DFT results

- monoclinic ZrI4 [C2/c, No. 15], (001)-plane biaxial strain: -1.5%: PBE0@PBE calculated band gap 3.36 eV
- W2Se3S, sheet, -2% biaxial strain in its plane: HSE06@PBE calculated band gap 2.09 eV
- rhombohedral Cs2GeCl3I3 [R3m, No. 160], uniaxial strain ∥ [0001]: +1.5%: DFT (PBE) calculated band gap 0.46 eV
- wurtzite AlN [P63mc]: PBEsol0 calculated band gap 6.07 eV [observed: band gap 6.2 eV (wurtzite, 298 K)]
- tetragonal ordered Cd0.25Mg0.75O [P-4m2, No. 115]: DFT (PBE) calculated band gap 1.72 eV
- triclinic TiSi2GeO8 [P-1, No. 2], under 16 GPa: DFT-LDA calculated band gap 1.70 eV
- Cd2PbP2 [P-4m2]: DFT-LDA calculated band gap 0.00 eV
- orthorhombic TiSi3O8 [Immm, No. 71]: HSE06 hybrid DFT calculated band gap 3.59 eV